DFT results

| Crystal | Case | Theory | Remark | Result |
|---|---|---|---|---|
| amorphous In-Ga-Zn oxide (In:Ga:Zn = 3:2:1) | Ga atom (with a share of the trapped electrons; neighbours O at 1.89, 1.93 and 1.93 Å; nearest metal Zn at 2.51 Å; 1.71 Å from the defect) at an O vacancy (charge 0; the missing O was bonded to 1 Ga and 3 Zn; nearest metals Zn at 1.6 Å, Ga at 1.7 Å, Zn at 2.3 Å, Zn at 2.5 Å and In at 3.2 Å) | r²SCAN ΔSCF | not checked against measurements; a learned potential made the glass | core-level Ga 2p binding-energy shift (relative to its element's mean in the defect-free film) -0.74 eV |
| amorphous multicomponent oxide with In, Ga and Zn cations in a mole ratio of 1:3:2 | nearest metal to an H on metal at an O vacancy holding two H (charge 0) | HSE06 ΔSCF on r²SCAN geometries | not checked against measurements; a learned potential made the glass; some sites aren't minima in HSE06; some sites include a lasting rearrangement of the glass | core-level Ga 2p binding-energy shift (relative to its element's mean in the defect-free film, mean over 10 sites where that is Ga) 0.06 eV; core-level Ga 2p binding-energy shift (relative to its element's mean in the defect-free film, lowest of 10 sites where that is Ga) -0.42 eV; core-level Ga 2p binding-energy shift (relative to its element's mean in the defect-free film, highest of 10 sites where that is Ga) 0.55 eV; scatter (1σ) of the core-level Ga 2p binding-energy shift (over 10 sites where that is Ga) 0.32 eV |
| amorphous In-Ga oxide (In:Ga = 1:2) | Ga atom (neighbours O at 1.84, 1.92, 1.96 and 2.21 Å; H at 1.58 Å; nearest metal Ga at 3.14 Å; 1.58 Å from the defect) at an O vacancy holding two H (charge 0; as two H on metals; the missing O was bonded to 2 In and 1 Ga; nearest metals Ga at 1.9 Å, Ga at 2.7 Å, In at 2.9 Å, Ga at 3.2 Å and In at 3.3 Å) | LAK ΔSCF on r²SCAN geometries | not checked against measurements; a learned potential made the glass | core-level Ga 2p binding-energy shift (relative to its element's mean in the defect-free film) -0.74 eV |
| Al2SiO5 on (0001)-oriented GaN | Ga atom (bonded to 3 N at 1.89 to 1.91 Å and 1 Cl at 2.40 Å; bonded to the added Cl; 1.2 Å into the GaN from the interface at the Ga face (0001) of GaN) at a Ga dangling bond (backed by three N) with added Cl (charge +2; at the interface at the Ga face (0001) of GaN) in a stack | PBEsol ΔSCF on HSE06 geometries | atoms' shifts narrowly missed their lab check; one small model of the interface; includes a wider rearrangement of the stack; atoms move off their sites | core-level Ga 2p binding-energy shift (relative to the mean line inside the GaN without the defect) 1.18 eV; initial-state part of the Ga 2p shift (relative to the mean line inside the GaN without the defect) 1.16 eV; final-state (screening) part of the Ga 2p shift (relative to the mean line inside the GaN without the defect) 0.02 eV |
| amorphous Ga-Zn-O with Ga:Zn = 5:1 | Ga atom (with a share of the trapped electrons; neighbours O at 1.90, 1.93 and 1.94 Å; nearest metal Ga at 2.63 Å; 1.68 Å from the defect) at an O vacancy (charge 0; the missing O was bonded to 3 Ga; nearest metals Ga at 1.6 Å, Ga at 1.7 Å, Ga at 2.3 Å, Ga at 3.2 Å and Ga at 3.3 Å) | HSE06 ΔSCF on r²SCAN geometries | not checked against measurements; a learned potential made the glass; includes a lasting rearrangement of the glass | core-level Ga 2p binding-energy shift (relative to its element's mean in the defect-free film) -0.30 eV |
| amorphous In-Ga-Zn oxide (In:Ga:Zn = 1:3:6) | Ga atom (with a share of the trapped electrons; neighbours O at 1.89, 1.90 and 2.04 Å; nearest metal Zn at 2.61 Å; 1.52 Å from the defect) at an O vacancy (charge 0; the missing O was bonded to 2 Ga and 2 Zn; nearest metals Ga at 1.5 Å, Zn at 1.6 Å, Zn at 2.3 Å, Ga at 2.7 Å and Ga at 3.5 Å) | r²SCAN ΔSCF | not checked against measurements; a learned potential made the glass | core-level Ga 2p binding-energy shift (relative to its element's mean in the defect-free film) -0.14 eV |
| pseudomorphic Al0.25Ga0.75N/GaN(0001) | Ga atom (bonded to 4 N at 1.92 to 1.95 Å; 3.8 Å from the defect's centre; 6.2 Å into the GaN from the interface at the Ga face (0001) of GaN) at interstitial H (charge -1; 2.9 Å into the GaN from the interface at the Ga face (0001) of GaN) in a stack | r²SCAN ΔSCF on HSE06 geometries | atoms' shifts narrowly missed their lab check; one small model of the interface; the alloy is an ordered stand-in | core-level Ga 2p binding-energy shift (relative to the mean line inside the GaN without the defect) -0.44 eV |
| amorphous multicomponent oxide with In, Ga and Zn cations in a mole ratio of 5:1:6 | Ga atom (neighbours O at 1.82, 1.86, 1.87 and 1.91 Å; nearest metal In at 3.00 Å), quenched sample no. 7, free of defects | LAK ΔSCF on r²SCAN geometries | not checked against measurements; a learned potential made the glass | core-level Ga 2p binding-energy shift (relative to its element's mean in the defect-free film) 0.21 eV |